PBEsol on r²SCAN geometries gives amorphous SiOₓ (x = 1.5) containing one interstitial Ni atom (mean over cells' lowest sites) (remark: not checked against measurements; the glass is a bond-switching model; this method may prefer other sites; inside a band) a transition level ε(+/2+) measured from the VBM of -0.76 eV and a transition level ε(0/+) measured from the VBM of -0.06 eV.
HSE06 on r²SCAN geometries gives Ge-doped AlSb (F-43m, 5.4×10²⁰ cm⁻³, 3.12% of Sb sites substituted) (periodic array of neutral dopants, at the undoped r2SCAN+rVV10 lattice, no spin-orbit coupling) (remark: not checked against measurements) a hole–dopant scattering potential (rms matrix element × cell volume) for states 0.51 Å⁻¹ apart and 0.21 eV from the band edge of 39 eV Å³.
r²SCAN ΔSCF gives the (Hᵢ + Ta_Zr) complex in m-O₂Zr (charge 0, atom: O with 1 Ta at 1.96 Å and 2 Zr at 2.11 to 2.22 Å, 2.0 Å from the defect) (remark: such values missed their lab check) an oxygen 1s core-electron binding energy minus its value at the same site in the defect-free lattice of 0.34 eV, an O 1s binding energy minus its site-averaged value in the defect-free lattice of 0.11 eV, an initial-state term of ΔEB(O 1s) (defective minus perfect crystal, same site) of 0.40 eV and a final-state relaxation contribution to the O 1s BE shift from the perfect-lattice value at the same site of -0.06 eV.
ωB97M-V/SMD//B3LYP-D4 predicts that the intermediate (local minimum) of Si-N bond breaking in Si(OH)₃-N(CH₃)SiH₃ (SiCN cluster model) by HF and H₃O⁺ in water (3 further explicit waters, etchant at 1 mol/L, its parts already together, associative path; at this point: adduct) has a Si(central)–N(leaving) Wiberg index of 0.41, an intrinsic atomic orbital (IAO) charge on the Si center of 1.90 e, a leaving-nitrogen IAO charge of -0.78 e and a Wiberg bond index of the newly formed Si–F bond of 0.52.
HISS gives V_N near the SiO₂/Al₀.₂₅Ga₀.₇₅N interface on the polar faces of Al₀.₂₅Ga₀.₇₅N (0.7 Å into the Al0.25Ga0.75N from interface 2, the N face, (000-1), of Al0.25Ga0.75N against SiO2, at a site bonded to 1 Al + 2 Ga + 1 Si) (remark: one site in one model; the defect moves or rebonds away from this site; the same calculation in HSE06 missed its lab check) a U_eff = E(q+1) + E(q−1) − 2E(q) at q = 0 of 0.31 eV.
DD-RSH-CAM predicts that a Nb_Ga center in GaP has a lower limit of the stable charge states of -1 e.
TASK on r²SCAN+rVV10 geometries predicts that V-doped 2H-WS₂ (P63/mmc) with 3.12% of W sites substituted (5.7×10²⁰ cm⁻³) (bulk layered crystal, periodic array of neutral dopants, at the undoped r2SCAN+rVV10 lattice, no spin-orbit coupling) (remark: not checked against measurements) has a p/NA of 1.
PBEsol (partly with r²SCAN force constants) + T-matrix predicts that Ti on Al's site in wurtzite AlN (P63mc) (charge -1, 2 unpaired electrons) (remark: not checked against measurements; the defect's scattering is probably a little low; a charged defect's resonance can depend on the cell's size; leaves out scattering by the defect's spin or reorientation) has a lowest resonant phonon-scattering frequency, sharp or broad, from the scattering phase shifts of 4.2 THz.
r2SCAN gives F_i at the 90° Shockley partial in Ge (Fd3̄m) (Burgers vector 1/6⟨112⟩, line along ⟨110⟩, glide plane (111), core structure: glide set, with the single-period reconstruction, one defect per 16.1 Å of line) (remark: this method missed its lab check in Si; the clean core has a lower form, which was corrected for) a dislocation binding energy of the defect with charge -1, positive if attractive of 0.66 eV.
LC-ωPBE-D3(BJ)/SMD//B3LYP-D4 with no outer waters and a literature proton hydration energy gives the aqueous equilibrium [Cu(C10H12N2O8)]²⁻ + H2O ⇌ [Cu(C10H12N2O8)(OH)]³⁻ + H⁺ (ligand, in any protonation state: ethylenediaminetetraacetate) (remark: the same calculation in ωB97M-V/SMD missed its lab check; the method's mean absolute error on like measurements is 4.1 log units) a −log Ka at 25 °C of 20.3.
transition-state theory on HSE06-D3(BJ)//r²SCAN+rVV10 predicts that the reaction O-Al(iBu)2* + H2O → O-Al(iBu)(OH)* + isobutane (co-reactant's ligand exchange; following O-H* + Al(iBu)3 → O-Al(iBu)2* + isobutane; the grafted Al is bonded to one O and one OH of the surface) on hydroxylated α-Al₂O₃(0001) surface bearing 15.3 bridging OH per nm² (1.37 nm² cell) (remark: r2SCAN+rVV10 missed its lab check on barriers) has a log10 surface reaction rate constant (s⁻¹, from the adsorbed state, 300 °C) of 4.8 and a log10 surface reaction rate constant (s⁻¹, from the adsorbed state, 400 °C) of 5.9.
HSE06 gives the (V_O + Zn_Cu) complex in cuprite (Cu₂O) (in its lowest form at each charge) (remark: the supercell may bias an open shell's anisotropy; not checked against measurements) a (+1/0) charge transition level above the VBM at -1.5% hydrostatic volume change of 1.398 eV, a (+1/0) charge transition level above the VBM at +1.5% hydrostatic volume change of 1.354 eV, an ε(+1/0) − E_VBM at -2% (001) biaxial strain, lowest-energy orientation of 1.326 eV, an ε(+1/0) − E_VBM at +2% (001) biaxial strain, lowest-energy orientation of 1.270 eV, a CTL (+1/0) from the valence band edge at -1% strain, [110] uniaxial loading, most favourable orientation of 1.351 eV and a CTL (+1/0) from the valence band edge at +1% strain, [110] uniaxial loading, most favourable orientation of 1.352 eV.